Relaxed structures from a DFT study of interstitial H near the interface of amorphous La2O3 on amorphous SiO2

They can include metastable forms and reference structures, such as a clean host or a free molecule. Learned potentials proposed many of the starting structures, and made any amorphous part.

A periodic cell (HLa36O124Si35, charge -1), relaxed in r2SCAN:
196
Lattice="11 0 0 0 11 0 0 0 26.0342" pbc="T T T"
Si 1.394 3.958 0.016
O 4.552 5.82 0.003
La 4.904 10.5 0.043
O 5.732 8.132 0.299
O 0.946 8.26 0.338
La 1.365 0.949 0.463
O 7.435 10.876 0.576
La 8.737 3.031 0.749
O 9.995 0.495 0.828
O 0.144 3.338 0.846
O 2.755 3.425 0.804
La 10.333 6.5 0.858
O 3.038 10.513 1.102
La 2.81 7.093 1.357
O 6.086 3.319 1.497
O 8.794 5.022 2.168
O 5.403 10.615 2.444
La 7.254 9.04 2.464
O 0.909 6.153 2.563
O 9.528 8.344 2.559
La 6.448 5.381 2.719
O 8.597 2.09 2.844
O 4.097 5.779 2.921
O 1.31 0.986 2.955
La 10.063 0.08 3.274
La 2.711 3.882 3.285
La 6.337 1.624 3.383
O 2.719 8.34 3.384
La 3.159 10.652 3.477
O 6.389 7.536 4.012
O 4.026 2.244 4.101
La 9.602 3.955 4.209
La 0.199 7.608 4.195
O 7.947 10.284 4.388
O 6.918 4.118 4.499
O 0.984 3.722 4.839
O 0.334 9.884 4.9
O 10.126 1.693 5.027
La 4.012 7.18 4.95
O 3.57 4.961 5.599
O 9.978 5.835 5.628
La 1.27 1.55 5.711
O 6.348 1.498 5.714
O 3.018 10.707 5.988
O 1.8 7.381 6.086
La 7.42 8.534 6.068
La 5.323 3.515 6.173
La 8.46 0.995 6.434
La 1.438 5.143 6.76
O 5.262 8.185 6.856
La 1.3 9.469 7.058
O 8.734 3.103 7.565
O 7.365 10.309 7.631
O 1.518 2.781 7.685
La 4.849 10.538 7.713
O 10.585 0.195 7.751
La 8.803 5.613 7.79
O 8.867 7.932 7.814
O 6.268 4.958 8.054
O 5.012 2.018 8.287
O 10.914 5.218 8.608
O 2.785 9.935 8.679
O 2.903 5.38 8.855
La 4.833 6.785 9.047
La 10.573 2.754 9.136
La 9.293 9.823 9.173
La 7.013 2.954 9.256
La 3.156 2.918 9.385
O 5.172 9.123 9.793
O 8.864 1.352 10.036
O 8.547 4.535 10.135
La 1.174 6.038 10.462
O 0.147 8.586 10.524
O 1.127 3.638 10.725
O 2.609 1.2 10.933
La 2.798 9.788 10.905
O 6.125 6.569 11.109
O 3.192 7.26 11.129
O 8.479 9.818 11.412
O 4.144 3.792 11.527
O 6.497 2.381 11.566
La 6.347 8.851 11.693
La 8.025 5.346 12.135
La 8.507 1.137 12.235
Si 5.362 3.155 12.413
O 4.797 10.512 12.465
La 1.976 2.575 12.597
O 10.642 6.245 12.662
La 10.273 8.739 12.658
La 4.238 6.089 12.81
O 0.015 1.405 13.031
O 1.534 9.646 13.105
O 8.856 3.354 13.227
O 5.991 4.424 13.187
O 1.939 5.064 13.164
O 8.165 7.609 13.343
O 4.589 2.067 13.394
Si 4.684 0.461 13.742
Si 0.575 5.619 13.839
O 5.669 7.688 13.889
O 9.46 10.67 14.016
O 3.257 0.22 14.486
Si 10.571 0.745 14.459
Si 2.017 10.159 14.547
Si 7.122 7.738 14.591
O 5.999 0.297 14.7
Si 9.465 3.474 14.711
O 10.784 4.449 14.664
O 0.966 6.817 14.918
O 0.815 0.028 15.249
O 9.92 2.016 15.292
O 3.531 6.332 15.444
O 2.513 8.874 15.415
O 7.334 9.136 15.395
O 8.295 4.092 15.663
O 7.451 6.575 15.674
Si 2.234 7.331 15.8
Si 6.609 10.453 15.958
O 5.673 4.758 16.156
Si 7.258 5.131 16.352
Si 4.209 5.299 16.581
O 3.162 4.065 16.7
O 7.685 0.359 16.76
O 5.371 10.049 16.922
O 2.052 7.26 17.396
O 1.007 2.714 17.628
O 7.644 5.166 17.936
O 4.348 6.159 17.936
Si 2.431 3.412 18.017
Si 8.233 1.129 18.069
O 9.848 1.272 18.095
O 7.562 2.598 18.197
O 3.445 2.237 18.505
Si 5.137 9.695 18.487
Si 3.225 7.187 18.557
Si 10.783 2.481 18.666
O 3.946 8.641 18.656
O 9.826 3.8 18.762
Si 8.212 3.946 18.84
O 2.118 4.558 19.067
O 6.559 9.1 19.055
O 4.779 0.07 19.271
O 7.805 0.36 19.416
Si 3.769 1.242 19.732
O 2.645 6.739 19.952
Si 7.595 9.893 20.021
O 0.348 2.141 20.15
O 9.06 9.23 20.239
O 2.414 0.528 20.259
O 7.781 4.106 20.388
Si 2.343 5.178 20.657
O 4.437 2.13 20.916
O 3.957 4.837 21.006
Si 1.104 1.035 21.071
H 1.775 3.904 21.214
O 0.358 8.259 21.201
O 0.027 10.848 21.209
Si 10.272 9.436 21.326
O 6.804 10.044 21.418
Si 4.447 3.523 21.758
O 1.514 5.986 21.931
Si 7.528 3.853 21.954
Si 1.394 7.545 22.242
O 5.951 3.785 22.286
O 2.895 8.241 22.251
O 1.652 1.539 22.518
O 8.157 2.438 22.484
O 8.135 5.081 22.802
O 9.531 9.429 22.759
Si 6.336 10.131 22.923
O 3.617 3.286 23.153
O 4.783 9.783 23.211
O 6.463 0.626 23.519
Si 3.882 8.447 23.482
Si 2.503 2.217 23.723
O 0.844 7.908 23.743
Si 7.639 1.716 23.849
O 4.921 7.264 23.843
O 7.19 9.096 23.828
Si 8.775 8.75 23.98
O 8.997 7.172 24.092
Si 8.311 5.706 24.277
O 8.855 0.908 24.576
O 1.429 3.056 24.636
O 3.384 1.359 24.795
O 0.986 10.433 24.789
O 7.043 2.763 24.896
O 3.059 8.733 24.872
O 6.865 5.97 25.013
Si 1.347 8.907 24.954
O 9.225 4.912 25.295
Si 5.537 6.877 25.318
O 9.239 9.366 25.4
La 4.891 3.548 25.614
O 1.383 5.539 25.901
Si 8.875 10.889 25.886

A periodic cell (HLa36O124Si35, charge +1), relaxed in r2SCAN:
196
Lattice="11 0 0 0 11 0 0 0 26.0342" pbc="T T T"
La 4.935 10.403 0.091
Si 1.335 3.951 0.158
O 5.735 8.063 0.276
O 0.932 8.224 0.318
La 1.333 0.807 0.497
O 7.403 10.83 0.557
O 2.7 3.311 0.743
O 9.967 0.425 0.806
La 8.656 2.998 0.777
O 0.095 3.228 0.846
La 10.261 6.534 0.896
O 3.028 10.414 1.084
La 2.798 7.077 1.395
O 6.094 3.286 1.502
O 8.768 4.988 2.148
O 5.388 10.541 2.431
O 0.872 6.12 2.532
O 9.516 8.276 2.541
La 7.246 8.977 2.491
O 8.592 2.045 2.833
La 6.459 5.332 2.8
O 1.284 0.89 2.896
O 4.091 5.731 2.896
La 10.04 0.037 3.294
La 6.351 1.528 3.443
La 2.751 3.815 3.357
O 2.715 8.29 3.4
La 3.139 10.623 3.506
O 4.047 2.138 4.032
O 6.395 7.48 4.036
La 9.629 3.905 4.216
La 0.204 7.56 4.225
O 7.902 10.273 4.35
O 6.962 4.04 4.536
O 1.002 3.639 4.859
O 0.299 9.823 4.915
O 10.095 1.653 5.028
La 4.019 7.14 4.969
O 3.59 4.883 5.56
O 10.015 5.786 5.613
O 6.31 1.429 5.76
La 1.208 1.482 5.827
O 2.981 10.684 5.974
O 1.822 7.332 6.079
La 7.417 8.544 6.099
La 5.363 3.495 6.228
La 8.46 1.005 6.493
La 1.446 5.099 6.772
O 5.252 8.182 6.848
La 1.298 9.402 7.08
O 8.732 3.106 7.567
O 10.605 0.185 7.71
O 1.494 2.777 7.731
O 7.371 10.297 7.653
La 4.85 10.555 7.702
La 8.809 5.609 7.779
O 8.903 7.936 7.793
O 6.279 4.957 8.042
O 5.017 2.027 8.3
O 10.921 5.234 8.601
O 2.78 9.955 8.662
O 2.91 5.392 8.83
La 4.833 6.802 9.047
La 10.562 2.806 9.207
La 9.322 9.822 9.184
La 7.019 2.959 9.284
La 3.163 2.939 9.403
O 5.172 9.138 9.778
O 8.855 1.355 10.038
O 8.582 4.529 10.125
La 1.176 6.08 10.447
O 0.153 8.602 10.511
O 1.142 3.682 10.742
O 2.61 1.23 10.937
La 2.816 9.821 10.892
O 6.137 6.584 11.098
O 3.197 7.281 11.104
O 8.502 9.824 11.422
O 4.161 3.827 11.531
O 6.518 2.427 11.585
La 6.36 8.87 11.674
La 8.039 5.362 12.126
La 8.503 1.143 12.25
Si 5.378 3.199 12.425
O 4.819 10.558 12.407
La 1.982 2.601 12.603
O 10.645 6.257 12.626
La 10.287 8.759 12.664
La 4.246 6.117 12.783
O 10.996 1.454 13.007
O 1.554 9.708 13.084
O 8.838 3.375 13.239
O 5.997 4.468 13.204
O 1.94 5.082 13.187
O 8.18 7.605 13.348
O 4.604 2.103 13.397
Si 4.734 0.492 13.695
Si 0.561 5.639 13.818
O 5.672 7.725 13.879
O 9.5 10.688 14.037
Si 10.597 0.79 14.447
O 3.343 0.22 14.489
Si 2.057 10.217 14.518
O 6.112 0.326 14.58
Si 7.126 7.748 14.582
Si 9.455 3.501 14.716
O 10.754 4.503 14.671
O 0.935 6.866 14.882
O 0.881 0.123 15.219
O 9.947 2.054 15.294
O 3.511 6.368 15.405
O 2.515 8.914 15.385
O 7.361 9.139 15.396
O 8.282 4.096 15.689
O 7.412 6.58 15.679
Si 2.213 7.376 15.731
Si 6.698 10.516 15.87
O 5.633 4.761 16.167
Si 7.232 5.136 16.349
Si 4.226 5.424 16.579
O 7.787 0.404 16.674
O 3.102 4.309 16.934
O 5.439 10.234 16.855
O 2.06 7.319 17.346
O 0.948 2.913 17.697
O 4.462 6.409 17.845
O 7.578 5.164 17.949
Si 8.267 1.148 18.016
O 9.877 1.337 18.081
Si 2.367 3.535 18.146
O 7.543 2.587 18.178
Si 3.312 7.431 18.385
Si 5.178 9.872 18.399
O 3.896 8.912 18.501
O 3.375 2.351 18.582
Si 10.732 2.558 18.709
O 9.741 3.832 18.898
Si 8.118 3.944 18.863
O 6.515 9.156 19.02
O 4.835 0.225 19.226
O 7.868 0.339 19.349
O 1.977 4.516 19.39
Si 3.759 1.297 19.737
O 2.835 6.95 19.829
Si 7.593 9.899 19.984
O 0.356 2.159 20.166
O 9.029 9.171 20.223
O 2.433 0.52 20.257
O 7.597 4.068 20.392
Si 2.522 5.533 20.518
Si 1.072 0.978 21.011
O 4.396 2.173 20.953
O 3.888 4.852 21.056
O 0.026 10.772 21.128
O 0.333 8.181 21.195
Si 10.243 9.372 21.299
O 6.817 10.107 21.383
O 1.511 5.909 21.745
Si 4.412 3.538 21.808
Si 7.453 3.82 21.97
Si 1.349 7.471 22.244
O 2.875 8.08 22.24
O 5.877 3.825 22.38
O 1.555 1.554 22.47
O 8.053 2.382 22.465
O 9.545 9.376 22.747
O 8.133 5.023 22.79
Si 6.298 10.099 22.877
O 3.465 3.323 23.119
O 4.744 9.704 23.096
O 6.378 0.576 23.539
Si 3.885 8.364 23.452
Si 2.474 2.143 23.65
O 0.827 7.754 23.746
Si 7.574 1.653 23.849
O 4.947 7.204 23.809
O 7.164 9.06 23.761
Si 8.741 8.705 23.95
H 0.522 3.376 24.016
O 8.951 7.126 24.061
Si 8.303 5.647 24.273
O 8.81 0.848 24.542
O 1.284 3.072 24.535
O 0.986 10.345 24.699
O 3.269 1.357 24.77
O 3.049 8.647 24.827
O 7.002 2.714 24.892
Si 1.342 8.826 24.925
O 6.854 5.878 25.023
O 9.262 4.846 25.246
Si 5.528 6.808 25.301
O 9.195 9.312 25.375
La 4.905 3.522 25.677
O 1.328 5.488 25.891
Si 8.84 10.837 25.868
O 4.498 5.776 25.988

A periodic cell (HLa36O124Si35, net moment 1 μB), relaxed in r2SCAN:
196
Lattice="11 0 0 0 11 0 0 0 26.0342" pbc="T T T"
Si 1.369 3.87 0.053
La 4.912 10.421 0.052
O 5.733 8.069 0.248
O 0.948 8.175 0.322
La 1.347 0.84 0.459
O 7.42 10.804 0.557
La 8.721 2.963 0.747
O 9.983 0.406 0.792
O 2.739 3.327 0.811
O 0.123 3.274 0.9
La 10.33 6.421 0.877
O 3.025 10.417 1.076
La 2.817 7.006 1.364
O 6.107 3.243 1.515
O 8.785 4.959 2.156
La 7.261 8.956 2.448
O 5.395 10.533 2.421
O 0.908 6.072 2.565
O 9.534 8.278 2.554
O 8.61 2.016 2.823
La 6.47 5.291 2.771
O 1.306 0.902 2.914
O 4.111 5.704 2.904
La 10.062 0.013 3.266
La 2.731 3.794 3.3
La 6.361 1.511 3.409
O 2.723 8.264 3.374
La 3.147 10.588 3.47
O 6.41 7.463 4.01
O 4.066 2.166 4.07
La 9.652 3.883 4.181
La 0.217 7.55 4.196
O 7.924 10.249 4.34
O 6.972 4.011 4.53
O 1.009 3.625 4.85
La 4.029 7.119 4.942
O 0.34 9.823 4.9
O 10.121 1.628 5.014
O 3.595 4.89 5.58
O 10.024 5.763 5.605
O 6.31 1.381 5.752
La 1.245 1.469 5.766
O 3.022 10.655 5.958
O 1.829 7.324 6.076
La 7.432 8.512 6.056
La 5.343 3.449 6.176
La 8.469 0.974 6.448
La 1.455 5.085 6.744
O 5.276 8.152 6.836
La 1.324 9.4 7.054
O 8.746 3.069 7.56
O 7.394 10.271 7.631
O 10.606 0.154 7.713
O 1.52 2.745 7.704
La 8.822 5.577 7.75
La 4.875 10.539 7.662
O 8.901 7.9 7.774
O 6.285 4.927 8.038
O 5.026 1.996 8.286
O 10.93 5.198 8.586
O 2.807 9.949 8.65
O 2.922 5.37 8.83
La 4.856 6.769 9.014
La 10.581 2.76 9.164
La 9.322 9.79 9.152
La 7.028 2.936 9.255
La 3.177 2.917 9.377
O 5.193 9.109 9.771
O 8.875 1.329 10.031
O 8.589 4.505 10.116
La 1.187 6.051 10.423
O 0.158 8.546 10.495
O 1.153 3.646 10.723
O 2.64 1.204 10.925
La 2.863 9.796 10.869
O 6.154 6.552 11.086
O 3.213 7.259 11.097
O 8.521 9.796 11.408
O 4.177 3.799 11.519
O 6.536 2.404 11.569
La 6.386 8.835 11.656
La 8.056 5.329 12.11
La 8.521 1.117 12.23
Si 5.395 3.171 12.411
O 4.864 10.535 12.403
La 2 2.573 12.578
O 10.668 6.23 12.627
La 10.31 8.729 12.638
La 4.264 6.091 12.762
O 0.015 1.424 12.994
O 1.584 9.678 13.065
O 8.859 3.344 13.233
O 6.014 4.44 13.193
O 1.966 5.052 13.178
O 8.202 7.583 13.342
O 4.625 2.077 13.387
Si 4.766 0.468 13.691
Si 0.588 5.608 13.812
O 5.693 7.699 13.869
O 9.521 10.657 14.025
Si 10.617 0.759 14.433
O 3.373 0.182 14.48
Si 2.083 10.184 14.5
O 6.14 0.316 14.586
Si 7.145 7.726 14.574
Si 9.481 3.47 14.707
O 10.785 4.465 14.66
O 0.965 6.825 14.887
O 0.906 0.09 15.2
O 9.971 2.022 15.286
O 3.542 6.335 15.399
O 2.537 8.88 15.37
O 7.372 9.117 15.392
O 8.315 4.079 15.679
O 7.432 6.559 15.673
Si 2.244 7.342 15.729
Si 6.731 10.503 15.874
O 5.667 4.73 16.167
Si 7.264 5.114 16.347
Si 4.257 5.392 16.575
O 7.839 0.378 16.671
O 3.133 4.279 16.932
O 5.476 10.243 16.867
O 2.1 7.292 17.345
O 0.988 2.87 17.717
O 4.501 6.383 17.833
O 7.619 5.15 17.944
Si 8.304 1.136 18.014
O 9.914 1.312 18.115
O 7.588 2.582 18.144
Si 2.397 3.521 18.16
Si 3.355 7.405 18.384
Si 5.204 9.868 18.408
O 3.933 8.891 18.483
O 3.422 2.367 18.626
Si 10.774 2.534 18.744
O 9.778 3.812 18.899
Si 8.156 3.927 18.862
O 6.541 9.152 19.028
O 4.845 0.212 19.24
O 7.86 0.35 19.345
O 1.98 4.538 19.362
Si 3.778 1.288 19.773
O 2.898 6.929 19.833
Si 7.611 9.91 19.992
O 0.396 2.168 20.205
O 9.058 9.207 20.221
O 2.441 0.513 20.252
O 7.617 4.027 20.384
H 9.386 6.323 20.381
Si 2.528 5.52 20.521
O 4.414 2.139 21.002
Si 1.119 0.994 21.071
O 3.86 4.798 21.075
O 0.349 8.205 21.192
O 0.049 10.798 21.16
Si 10.267 9.401 21.31
O 6.83 10.112 21.387
O 1.5 5.921 21.719
Si 4.407 3.508 21.86
Si 7.463 3.787 21.968
Si 1.349 7.471 22.241
O 2.875 8.076 22.236
O 8.029 2.333 22.449
O 5.89 3.835 22.37
O 1.653 1.523 22.506
O 9.556 9.388 22.749
O 8.168 4.974 22.788
Si 6.312 10.069 22.883
O 4.76 9.67 23.092
O 3.506 3.313 23.193
Si 3.883 8.345 23.452
O 6.391 0.531 23.568
O 0.831 7.75 23.744
O 7.179 9.005 23.735
Si 2.466 2.16 23.762
O 4.921 7.166 23.807
Si 7.581 1.625 23.852
Si 8.761 8.677 23.936
O 9 7.101 24.002
Si 8.327 5.638 24.254
O 8.82 0.818 24.537
O 1.361 2.945 24.676
O 0.976 10.322 24.726
O 3.384 1.297 24.775
O 3.052 8.641 24.826
O 7.019 2.692 24.893
Si 1.345 8.806 24.938
O 6.881 5.911 24.979
O 9.242 4.858 25.281
Si 5.544 6.798 25.29
O 9.195 9.279 25.37
La 4.886 3.47 25.683
O 1.382 5.446 25.897
Si 8.853 10.809 25.859
O 4.559 5.748 26.013

A periodic cell (HLa36O124Si35, charge -1), relaxed in r2SCAN:
196
Lattice="11 0 0 0 11 0 0 0 26.0342" pbc="T T T"
O 4.656 5.777 0.095
La 4.928 10.414 0.127
O 0.973 8.018 0.324
O 5.821 8.081 0.313
La 1.39 0.784 0.564
O 7.439 10.868 0.602
La 8.733 2.936 0.745
O 9.988 0.46 0.821
O 0.158 3.339 0.795
La 10.513 6.159 0.76
O 2.794 3.305 0.906
O 3.005 10.246 1.178
La 2.906 7.065 1.397
O 6.216 3.264 1.553
O 8.862 4.967 2.154
O 1.038 6.011 2.541
La 7.304 8.994 2.458
O 5.409 10.564 2.488
O 9.57 8.507 2.724
La 6.513 5.33 2.761
O 8.641 2.046 2.852
O 1.346 0.925 2.984
O 4.169 5.724 2.961
La 10.061 0.006 3.306
La 2.718 3.851 3.326
La 6.388 1.538 3.434
O 2.733 8.255 3.432
La 3.168 10.579 3.535
O 6.443 7.503 4.024
O 4.121 2.261 4.117
La 0.255 7.564 4.141
La 9.627 3.888 4.219
O 7.9 10.339 4.391
O 6.999 4.066 4.547
O 0.988 3.645 4.877
O 0.388 9.829 4.909
La 4.044 7.122 4.984
O 10.116 1.639 5.058
O 3.551 4.922 5.625
O 10.039 5.805 5.608
O 6.305 1.425 5.793
La 1.233 1.498 5.798
O 3.022 10.696 5.994
O 1.822 7.349 6.089
La 7.421 8.578 6.053
La 5.31 3.471 6.151
La 8.455 1.012 6.48
La 1.406 5.128 6.756
O 5.261 8.195 6.847
La 1.289 9.41 7.059
O 8.725 3.139 7.547
O 10.578 0.155 7.71
O 1.456 2.794 7.741
La 8.787 5.632 7.723
O 7.361 10.313 7.663
La 4.839 10.575 7.69
O 8.892 7.95 7.763
O 6.25 4.986 8.04
O 4.962 2.052 8.292
O 10.881 5.267 8.605
O 2.751 9.999 8.668
O 2.87 5.419 8.861
La 4.809 6.804 9.013
La 10.526 2.848 9.196
La 6.978 2.994 9.222
La 9.288 9.83 9.153
La 3.12 2.96 9.395
O 5.132 9.143 9.752
O 8.82 1.385 10.009
O 8.543 4.549 10.101
La 1.14 6.111 10.448
O 0.122 8.609 10.504
O 1.089 3.72 10.757
O 2.554 1.26 10.947
La 2.75 9.84 10.88
O 6.091 6.601 11.073
O 3.154 7.317 11.128
O 8.441 9.855 11.39
O 6.449 2.444 11.532
O 4.091 3.852 11.533
La 6.3 8.895 11.637
La 7.984 5.388 12.084
La 8.45 1.174 12.201
Si 5.324 3.214 12.395
O 4.745 10.576 12.379
La 1.929 2.634 12.606
La 10.22 8.784 12.64
O 10.636 6.321 12.669
La 4.193 6.139 12.789
O 10.958 1.439 12.963
O 1.48 9.675 13.082
O 8.804 3.413 13.182
O 5.961 4.48 13.164
O 1.911 5.116 13.221
O 8.111 7.623 13.286
O 4.562 2.117 13.376
Si 4.639 0.501 13.671
O 5.607 7.776 13.84
Si 0.537 5.681 13.861
O 9.418 10.712 13.99
O 3.221 0.258 14.427
Si 10.525 0.799 14.405
Si 7.068 7.777 14.527
Si 1.969 10.212 14.508
O 5.959 0.291 14.609
Si 9.398 3.535 14.671
O 10.706 4.52 14.656
O 0.909 6.859 14.978
O 0.781 0.108 15.199
O 9.871 2.076 15.216
O 7.342 9.166 15.326
O 3.476 6.38 15.434
O 2.461 8.937 15.396
O 8.216 4.131 15.628
O 7.337 6.598 15.605
Si 2.201 7.399 15.799
Si 6.567 10.46 15.872
O 5.57 4.751 16.074
Si 7.15 5.159 16.287
Si 4.176 5.382 16.58
O 7.564 0.413 16.701
O 5.353 10.001 16.837
O 3.079 4.25 16.923
O 2.119 7.375 17.417
O 0.912 2.883 17.549
O 9.714 1.407 17.827
O 7.45 5.244 17.887
O 4.466 6.326 17.859
Si 8.117 1.239 17.963
O 7.397 2.684 18.092
Si 2.295 3.483 18.135
Si 5.226 9.819 18.442
Si 10.606 2.602 18.484
O 9.663 3.942 18.535
Si 3.36 7.347 18.491
O 3.276 2.3 18.609
O 4.036 8.778 18.718
Si 8.061 4.017 18.755
O 6.668 9.27 19.015
O 4.842 0.236 19.105
O 1.853 4.526 19.297
O 7.821 0.54 19.383
Si 3.753 1.251 19.751
H 10.997 2.243 19.834
O 2.863 6.795 19.889
Si 7.675 10.079 20.018
O 7.732 4.093 20.333
O 9.179 9.518 20.279
O 2.543 0.387 20.363
Si 2.346 5.405 20.564
O 4.532 2.127 20.882
O 3.613 4.681 21.235
O 0.447 8.445 21.209
O 0.165 0.078 21.385
O 1.475 2.582 21.433
Si 10.39 9.669 21.393
O 6.836 10.172 21.393
Si 1.526 1.028 21.52
O 1.308 5.989 21.681
Si 4.38 3.413 21.839
Si 7.451 3.846 21.902
O 5.868 3.94 22.19
Si 1.344 7.537 22.214
O 2.92 8.002 22.267
O 7.985 2.39 22.436
O 8.133 5.038 22.749
O 9.618 9.466 22.802
Si 6.335 10.082 22.894
O 2.288 0.692 22.969
O 4.793 9.653 23.121
O 3.8 3.001 23.305
Si 3.902 8.336 23.481
O 6.419 0.538 23.595
O 0.831 7.794 23.732
O 7.22 9.002 23.707
Si 7.581 1.67 23.843
Si 2.781 1.871 23.936
O 4.943 7.175 23.892
Si 8.806 8.711 23.945
O 9.047 7.126 24.027
Si 8.35 5.659 24.221
O 8.823 0.885 24.567
O 1.598 2.717 24.721
O 3.051 8.655 24.843
O 7.025 2.739 24.887
O 0.91 10.267 24.939
O 6.936 5.932 25.008
Si 1.346 8.759 24.982
O 3.682 1.259 25.16
O 9.261 4.81 25.201
Si 5.611 6.816 25.35
O 9.172 9.319 25.399
La 4.947 3.486 25.741
O 1.546 5.346 25.757
Si 8.865 10.855 25.876
Si 1.502 3.78 26.031

A periodic cell (HLa36O124Si35, net moment 1 μB), relaxed in r2SCAN:
196
Lattice="11 0 0 0 11 0 0 0 26.0342" pbc="T T T"
Si 1.45 3.822 0.031
La 4.923 10.387 0.134
O 5.799 8.04 0.275
O 0.968 8.103 0.326
La 1.37 0.805 0.548
O 7.427 10.845 0.602
O 9.988 0.42 0.816
La 8.748 2.946 0.766
O 0.162 3.218 0.808
O 2.783 3.362 0.892
La 10.389 6.343 0.858
O 3.003 10.293 1.152
La 2.852 6.999 1.385
O 6.225 3.256 1.573
O 8.849 4.941 2.187
La 7.306 8.941 2.455
O 5.404 10.518 2.479
O 0.973 6.021 2.56
O 9.559 8.288 2.587
La 6.538 5.299 2.839
O 8.652 2.013 2.856
O 4.175 5.697 2.928
O 1.339 0.909 2.967
La 10.073 0.006 3.302
La 2.742 3.815 3.342
La 6.399 1.487 3.436
O 2.728 8.23 3.416
La 3.153 10.55 3.522
O 6.45 7.475 4.044
O 4.148 2.233 4.104
La 9.662 3.864 4.228
La 0.247 7.533 4.183
O 7.938 10.27 4.347
O 7.037 4.022 4.595
O 1.013 3.614 4.893
O 0.371 9.799 4.899
La 4.049 7.108 4.97
O 10.129 1.61 5.052
O 3.583 4.896 5.607
O 10.06 5.776 5.62
O 6.312 1.364 5.784
La 1.238 1.471 5.828
O 3.018 10.675 5.98
O 1.845 7.327 6.096
La 7.424 8.561 6.072
La 5.326 3.431 6.165
La 8.472 1.003 6.493
La 1.436 5.104 6.768
O 5.263 8.18 6.848
La 1.306 9.39 7.063
O 8.74 3.115 7.556
O 10.594 0.14 7.7
La 8.803 5.612 7.726
O 7.38 10.299 7.667
La 4.852 10.566 7.684
O 1.475 2.777 7.755
O 8.905 7.932 7.769
O 6.265 4.965 8.045
O 4.983 2.034 8.287
O 10.901 5.254 8.605
O 2.759 10.012 8.664
O 2.892 5.405 8.856
La 4.828 6.795 9.007
La 10.544 2.842 9.213
La 6.995 2.983 9.235
La 9.309 9.817 9.159
La 3.143 2.95 9.403
O 5.142 9.144 9.754
O 8.838 1.373 10.015
O 8.567 4.535 10.108
La 1.155 6.107 10.441
O 0.143 8.612 10.51
O 1.114 3.717 10.759
La 2.77 9.839 10.877
O 2.574 1.256 10.955
O 6.113 6.602 11.074
O 3.168 7.315 11.118
O 8.466 9.848 11.4
O 6.47 2.443 11.542
O 4.115 3.854 11.534
La 6.319 8.895 11.634
La 8.007 5.392 12.082
La 8.464 1.168 12.206
Si 5.346 3.22 12.402
O 4.771 10.578 12.389
La 1.949 2.633 12.608
O 10.635 6.307 12.645
La 10.245 8.787 12.647
La 4.213 6.139 12.768
O 10.957 1.47 12.98
O 1.499 9.708 13.087
O 8.806 3.411 13.202
O 5.982 4.487 13.169
O 1.917 5.113 13.222
O 8.137 7.634 13.306
O 4.579 2.127 13.383
Si 4.668 0.512 13.674
Si 0.537 5.68 13.841
O 5.628 7.766 13.847
O 9.44 10.723 14.014
O 3.259 0.267 14.448
Si 10.541 0.819 14.418
Si 7.085 7.781 14.537
Si 1.99 10.243 14.512
O 6.003 0.319 14.603
Si 9.408 3.541 14.681
O 10.706 4.541 14.668
O 0.905 6.886 14.934
O 0.812 0.148 15.208
O 9.896 2.093 15.255
O 3.482 6.419 15.399
O 2.459 8.963 15.409
O 7.332 9.165 15.358
O 7.369 6.61 15.627
O 8.228 4.126 15.655
Si 2.19 7.419 15.762
Si 6.593 10.488 15.869
O 5.582 4.78 16.072
Si 7.168 5.169 16.29
Si 4.202 5.452 16.546
O 7.626 0.415 16.695
O 5.356 10.106 16.847
O 3.089 4.341 16.924
O 2.089 7.354 17.382
O 0.975 2.893 17.503
O 4.49 6.412 17.816
O 9.778 1.377 17.888
O 7.449 5.225 17.902
Si 8.163 1.205 17.98
O 7.459 2.654 18.133
Si 2.341 3.532 18.106
Si 10.65 2.638 18.408
Si 3.339 7.388 18.434
Si 5.18 9.849 18.43
O 9.706 3.966 18.479
O 3.353 2.371 18.573
O 3.948 8.847 18.657
Si 8.097 4.015 18.753
O 6.587 9.246 19.02
O 4.791 0.234 19.17
O 1.857 4.48 19.343
O 7.851 0.469 19.373
Si 3.736 1.309 19.732
O 2.87 6.814 19.839
Si 7.633 10.015 20.007
O 9.112 9.377 20.243
O 2.391 0.59 20.27
O 7.847 4.086 20.344
Si 2.397 5.443 20.54
H 0.27 2.699 20.626
O 4.455 2.136 20.924
O 3.657 4.687 21.188
O 0.379 8.315 21.195
O 0.103 10.918 21.328
O 0.833 2.491 21.398
Si 10.302 9.512 21.365
O 6.834 10.16 21.394
Si 1.341 0.951 21.47
O 1.365 5.949 21.692
Si 4.442 3.457 21.846
Si 7.53 3.827 21.908
O 5.936 3.936 22.146
Si 1.33 7.499 22.233
O 2.884 8.03 22.237
O 8.027 2.36 22.429
O 2.196 0.946 22.847
O 8.201 4.995 22.783
O 9.553 9.398 22.78
Si 6.302 10.109 22.888
O 4.75 9.689 23.065
O 3.775 3.098 23.281
Si 3.89 8.355 23.444
O 6.388 0.575 23.562
O 0.82 7.78 23.739
O 7.167 9.049 23.746
Si 7.583 1.664 23.845
O 4.953 7.204 23.815
Si 2.772 1.973 23.947
Si 8.743 8.699 23.963
O 8.96 7.12 24.05
Si 8.319 5.634 24.263
O 8.807 0.849 24.558
O 1.588 2.813 24.699
O 3.055 8.649 24.816
O 0.961 10.307 24.831
O 7.041 2.752 24.872
O 6.855 5.857 24.97
Si 1.352 8.789 24.964
O 3.662 1.277 25.102
O 9.238 4.857 25.289
Si 5.556 6.798 25.294
O 9.174 9.304 25.396
La 4.963 3.498 25.79
O 1.409 5.391 25.834
Si 8.851 10.837 25.881
O 4.534 5.777 26.005
